{"formula": "NiAs-type AlAs", "sg": "P63/mmc", "case": "-2% biaxial strain in the (0001) plane", "xc": "AM05", "density of electronic states g(E) within roughly 0.2 eV on either side of the Fermi level [states/eV per atom]": 0.231, "average electron speed at the Fermi level [10⁵ m/s]": 6.301, "average in-plane stress (tensile positive) [GPa]": -3.201}
{"formula": "Heusler FeCo2Ga", "case": "external pressure of 3 GPa", "xc": "r2SCAN", "density of electronic states g(E) within roughly 0.2 eV on either side of the Fermi level [states/eV per atom]": 0.354, "average electron speed at the Fermi level [10⁵ m/s]": 5.309, "near-EF spin polarization [%]": 3.55, "largest local magnetic moment (spin contribution) [Bohr magnetons]": 2.902}
{"formula": "cubic intermetallic ZrPd7", "sg": "Fm-3m", "case": "external pressure of 3 GPa", "xc": "r2SCAN", "density of electronic states g(E) within roughly 0.2 eV on either side of the Fermi level [states/eV per atom]": 0.722, "Hill-averaged shear modulus GH [GPa]": 66.59, "Young's modulus E in the Hill approximation [GPa]": 179.8, "elastic stiffness constant C11 [GPa]": 247.8, "elastic stiffness constant C12 [GPa]": 176.1, "elastic stiffness constant C44 [GPa]": 100.7}
{"formula": "tetragonal intermetallic Hf5RhCo4", "sg": "P4/mmm", "xc": "LDA", "density of electronic states g(E) within roughly 0.2 eV on either side of the Fermi level [states/eV per atom]": 0.996}
{"formula": "monoclinic platinum vanadium molybdenum sulfide PtVMoS6", "sg": "Cm", "case": "external pressure of 1 GPa", "xc": "r2SCAN+rVV10", "density of electronic states g(E) within roughly 0.2 eV on either side of the Fermi level [states/eV per atom]": 0.335}
{"formula": "orthorhombic intermetallic Y4Al5Zn", "sg": "Amm2", "case": "uniaxial strain ∥ [100]: +0.5%", "xc": "PBEsol", "density of electronic states g(E) within roughly 0.2 eV on either side of the Fermi level [states/eV per atom]": 0.789, "strain energy per atom [meV per atom]": 0.188, "longitudinal stress in uniaxial tension (+) or compression (−) [GPa]": 0.635}
{"formula": "orthorhombic intermetallic DyPdAl2", "sg": "Cmcm", "xc": "PBEsol", "density of electronic states g(E) within roughly 0.2 eV on either side of the Fermi level [states/eV per atom]": 2.192, "near-EF spin polarization [%]": -73.67, "largest local magnetic moment (spin contribution) [Bohr magnetons]": 4.724}
{"formula": "rhombohedral Ge4Si3C", "sg": "R3m", "case": "ε_biax = +1.5% in the (11-20) plane", "xc": "GFN1-xTB (tight binding)", "density of electronic states g(E) within roughly 0.2 eV on either side of the Fermi level [states/eV per atom]": 0.115, "strain energy per atom [meV per atom]": 2.804, "average in-plane stress (tensile positive) [GPa]": 1.449}